DFT results

r2SCAN+rVV10 predicts that the reaction [C4H10Si]H* + MoCl5 → [C4H10Si]MoCl4* + HCl at a full inhibitor layer of butylsilane (bound by SiH3(nBu) → SiC4H11* + ½ H2; 5.6 per nm²), less one molecule per cell, on clean (100)-oriented TiN surface (1.78 nm² of surface per supercell) (remark: not checked against measurements; a lower path may exist; from a constrained structure, not a true saddle; other bonds change too; the adsorbed precursor is ionized, so this holds only at about one per cell; the true top may be higher) has a reaction barrier from the adsorbed state of 3.16 eV.

r2SCAN+rVV10 predicts that bis(ethylcyclopentadienyl)ruthenium adsorbed on a full inhibitor layer of 1,2,4-triazole (bound by triazole → C2H2N3* + ½ H2; 5.4 per nm²), less one molecule per cell, on bare Cu(111) (1.48 nm² cell) (remark: not checked against measurements) has a molecular E_ads, negative for exothermic adsorption of -0.76 eV.

r2SCAN+rVV10 predicts that the reaction O-H* + NiCp2 → O-Ni(C5H5)* + CpH (NiCp2 = bis(cyclopentadienyl)nickel) on a-SiO2 (4.1 OH/nm²) (1.45 nm² of surface per supercell) (remark: one patch of a glass that a learned potential made; the reference surface relaxed to a lower form; the slab has a lower form) has a d(Ni–O) of the new bond in the product of 1.79 Å.

HSE06-D3(BJ)//r2SCAN+rVV10 predicts that the reaction C2H3O2* + H2O → AcOH + OH* at a full inhibitor layer of acetic acid (bound by AcOH + OH* → C2H3O2* + H2O; 6.7 per nm²) on amorphous HfO2 with 6.7 OH per nm² (1.19 nm² cell) (remark: r2SCAN+rVV10 missed its lab check on layers' densities and losses; a lower path may exist; an unconfirmed saddle; one patch of a glass that a learned potential made; the top comes before the co-reactant splits) has a reaction barrier from the adsorbed state of 1.20 eV and an energy of the transition state with respect to the separated reactants of 0.61 eV.

r2SCAN+rVV10 predicts that the reaction HfCp2Cl2 → Hf(C5H5)2Cl* + Cl* (HfCp2Cl2 = dichlorobis(cyclopentadienyl)hafnium) on bare cubic TaN(100), distorted (1.54 nm² cell) (remark: a structure isn't fully relaxed; the ideal slab's distortion is peculiar to this cell) has an atoms-in-molecules (AIM) charge of the reacting Ta atom at the transition state of 1.90 e, an atoms-in-molecules (AIM) charge of the reacting Hf atom at the transition state of 2.19 e and an atoms-in-molecules (AIM) charge of the reacting Cl atom at the transition state of -0.74 e.

transition-state theory on r2SCAN+rVV10 gives the reaction Ru(tmm)(CO)3 → Ru(tmm)(CO)2* + CO (Ru(tmm)(CO)3 = tricarbonyl(trimethylenemethane)ruthenium) on bare amorphous Al2O3 (1.11 nm² cell, gas at 10 Pa) (remark: this method missed its lab check on sticking probabilities; one patch of a glass that a learned potential made; the adsorbed molecule has a nearly broken bond) a log10 of the site-normalized net reaction rate in s⁻¹ at 150 °C, with competing channels neglected of -2.0, a log10 of the site-normalized net reaction rate in s⁻¹ at 250 °C, with competing channels neglected of -0.3, a log10 of the site-normalized net reaction rate in s⁻¹ at 350 °C, with competing channels neglected of -0.1 and a log10 of the site-normalized net reaction rate in s⁻¹ at 450 °C, with competing channels neglected of 0.0.

optB88-vdW//r2SCAN+rVV10 gives the reaction [C4H9S]* + AlH3(NMe3) → H* + [C4H9S]AlH2(NMe3) (AlH3(NMe3) = trihydrido(trimethylamine)aluminium) at a full inhibitor layer of butanethiol (bound by BuSH → C4H9S* + ½ H2; 5.7 per nm²) on clean ruthenium (0001) surface (1.57 nm² of surface per supercell) (remark: not checked against measurements; from a constrained structure, not a true saddle; other bonds change too; the top may be a constrained point on the way into the layer) an energy of the transition state with respect to the separated reactants of 1.98 eV.

rev-vdW-DF2//r2SCAN+rVV10 gives the reaction RuO4 → RuO3* + O* (opening one of the surface's Si-Si bonds, with one of its O inserted into a bond of the surface) on Cl/Si(100)-(2×1) at one Cl per dimer atom (1.18 nm² of surface per supercell) (remark: r2SCAN+rVV10 missed its lab check on barriers; a higher saddle may lie on the way; a structure isn't fully relaxed) an energy of the transition state with respect to the separated reactants of -2.97 eV.

transition-state theory on r2SCAN+rVV10 predicts that tetrakis(dimethylamido)hafnium adsorbed on a full inhibitor layer of phenylphosphonic acid (bound by PhPO3H2 → PC6H6O3* + ½ H2; 2.0 per nm²) on clean tungsten (110) surface (1.48 nm² of surface per supercell) (remark: not checked against measurements; with estimated vibrations) has an activation energy of non-dissociative desorption at 250 °C (Arrhenius) of 0.91 eV, a log10 of the pre-exponential factor for molecular desorption in s⁻¹ at 250 °C of 19.1, a lg(k_des/s⁻¹), molecular desorption, T = 150 °C of 8.2, a lg(k_des/s⁻¹), molecular desorption, T = 250 °C of 10.3 and a lg(k_des/s⁻¹), molecular desorption, T = 350 °C of 11.7.

transition-state theory on optB88-vdW//r2SCAN+rVV10 predicts that H2 adsorbed on AlN(0001) (3 NH2 + 1 NH3 on every four surface Al atoms) with the surface product of N-H* + MoOF4 → N-MoOF3* + HF (1.00 nm² periodic slab, gas held at 10 Pa) (remark: not checked against measurements; the polar slab has an unscreened field; the precursor's own reaction is doubtful; the reference surface relaxed to a lower form) has a log10(θ) at adsorption-desorption equilibrium for the intact molecule, 250 °C, reactions ignored of -7.9.

transition-state theory on rev-vdW-DF2//r2SCAN+rVV10 predicts that the reaction MoO2Cl2 → MoO2Cl* + Cl* on Ge(100)-(2×1), with one H on each dimer atom (1.28 nm² cell, gas at 10 Pa) (remark: this method missed its lab check on sticking probabilities; a lower path may exist; the product can fall back, so it assumes a further step that takes 1 s; with estimated vibrations) has a log10 of the site-normalized net reaction rate in s⁻¹ at 150 °C, with competing channels neglected of -15.6, a log10 of the site-normalized net reaction rate in s⁻¹ at 250 °C, with competing channels neglected of -15.1, a log10 of the site-normalized net reaction rate in s⁻¹ at 350 °C, with competing channels neglected of -14.9 and a log10 of the site-normalized net reaction rate in s⁻¹ at 450 °C, with competing channels neglected of -14.6.

rev-vdW-DF2//r2SCAN+rVV10 gives the reaction C4H12NSi* → CH3* + C3H9NSi* at a full inhibitor layer of bis(dimethylamino)dimethylsilane (bound by SiMe2(NMe2)2 → SiC4H12N* + C2H6N*; 1.3 per nm²) on bare (001) face of TiSi2 in the C54 structure (Strukturbericht notation) (1.57 nm² of surface per supercell) (remark: r2SCAN+rVV10 missed its lab check on layers' densities and losses; the products may lie far above their lowest places; the slab has a lower form) a reaction energy ΔE, products in the adsorbed state of 0.50 eV.